According to PBEsol+SOC, HfZrNi4Si4 in Cmmm has a DOS near EF (about ±0.2 eV) of 0.584 states/eV per atom.

According to DFT-r2SCAN, Au6ZnGa in No. 65 has a DOS near EF (about ±0.2 eV) of 0.277 states/eV per atom.

At the rSCAN level, AlB4NSb4 in No. 160 (at 5 GPa) shows a DOS near EF (about ±0.2 eV) of 0.234 states/eV per atom.

According to DFT-PBEsol, beta-molybdenum monoboride (-1.6% uniaxial strain along [010]) (remark: doubtful: the k-mesh, or the interpolation on it, may be too coarse) has a DOS near EF (about ±0.2 eV) of 0.443 states/eV per atom and a mean Fermi speed of 5.766 10⁵ m/s.